First-principles data

Compound, Space group, Method, Remark, K/μ, Longitudinal speed of sound [km/s], Speed of sound (transverse waves) [km/s], Average speed of sound [km/s], θD [K], Amorphous limit of the lattice thermal conductivity [W/m·K], experimental value
triclinic Ca₂ZrTiSi₂O₁₀, P1̄, r2SCAN, -, 1.76, 7.70, 4.38, 4.87, 631, 1.7, -
tetragonal calcium rhodium tin germanide (Ca₂Rh₄SnGe₃), P4̄m2, r2SCAN, "metallic, and in good metals electrons carry most of the heat", 3.45, 4.80, 2.19, 2.47, 278, 0.73, -
monoclinic Cu₃AsSe₂S₂, C2, r2SCAN, -, 2.42, 4.73, 2.44, 2.73, 301, 0.73, -
tetragonal thallium lead telluride (Tl₄PbTe₃), I4/mcm, r²SCAN+rVV10, -, 1.85, 2.51, 1.41, 1.57, 146, 0.29, Debye temperature = 120 K (polycrystal)
double perovskite Ca₂FeSbO₆, -, r²SCAN+U, -, 1.88, 7.60, 4.24, 4.72, 620, 1.7, -
cubic barium indium tin oxide (Ba₂InSnO₆), Fm3̄m, r2SCAN, "metallic, and in good metals electrons carry most of the heat", 2.14, 5.55, 2.98, 3.33, 404, 1.1, -
monoclinic Ca-Cu-Zn compound Ca₃Cu₃Zn, C2/m, r2SCAN, "metallic, and in good metals electrons carry most of the heat", 2.38, 4.21, 2.19, 2.45, 260, 0.61, -
monoclinic La-Zn-In compound LaZnIn₄, P2₁/m, r2SCAN, "metallic, and in good metals electrons carry most of the heat", 3.90, 3.21, 1.40, 1.58, 161, 0.39, -
monoclinic holmium gold telluride (Ho₇Au₂Te₂), C2/m, r2SCAN, "metallic, and in good metals electrons carry most of the heat", 1.81, 3.37, 1.90, 2.12, 209, 0.44, -
tetragonal europium tin hydride (Eu₅Sn₃H), I4/mcm, r2SCAN, "metallic, and in good metals electrons carry most of the heat", 1.43, 3.22, 1.94, 2.14, 206, 0.41, -
RbNb2PSe10, Pc, r²SCAN+rVV10, -, 1.79, 2.81, 1.59, 1.77, 176, 0.37, -
rhombohedral Sc-Co-Cu-Ga compound Sc₄Co₂CuGa, R3̄m, r2SCAN, "metallic, and in good metals electrons carry most of the heat", 1.66, 5.64, 3.26, 3.62, 420, 1.0, -
C5H8ClN3, C2/m, r²SCAN+rVV10, -, 2.94, 3.96, 1.91, 2.15, 303, 0.97, -
orthorhombic Co-Ir compound CoIr₅, Amm2, r2SCAN, "metallic, and in good metals electrons carry most of the heat", 2.40, 5.10, 2.64, 2.95, 366, 1.0, -
triclinic barium germanate, P1̄, r2SCAN, -, 2.53, 4.04, 2.06, 2.31, 261, 0.66, -
Pd5Pt6Ag, Immm, r2SCAN, "metallic, and in good metals electrons carry most of the heat", 3.79, 4.19, 1.85, 2.09, 251, 0.71, -
Ca2MnO4, I41/acd, r²SCAN+U, -, 1.85, 8.10, 4.54, 5.06, 666, 1.9, -
tetragonal LaNiRhSbAs, P4/nmm, r2SCAN, "metallic, and in good metals electrons carry most of the heat", 2.29, 4.68, 2.46, 2.75, 305, 0.74, -
orthorhombic vanadium tungsten chromium boride (VW₃Cr₂B₄), Amm2, r2SCAN, "metallic, and in good metals electrons carry most of the heat", 1.45, 7.26, 4.35, 4.82, 660, 1.9, -
orthorhombic uranium vanadium nitride (UVN₂), Pnma, r2SCAN, -, 1.63, 5.88, 3.42, 3.80, 500, 1.4, -
monoclinic lanthanum gallium silicide (La₃Ga₄Si₂), C2/m, r2SCAN, "metallic, and in good metals electrons carry most of the heat", 1.28, 5.22, 3.23, 3.56, 373, 0.81, -
RbAg2IBr2, P21/m, r²SCAN+rVV10, -, 2.32, 2.11, 1.10, 1.23, 116, 0.24, -
orthorhombic Nb-Pt-Sn compound Nb₁₂PtSn₃, Pmmm, r2SCAN, "metallic, and in good metals electrons carry most of the heat", 2.68, 5.34, 2.67, 2.99, 338, 0.86, -
C24H27NO6, P1, r²SCAN+rVV10, -, 2.87, 3.74, 1.82, 2.05, 295, 0.96, -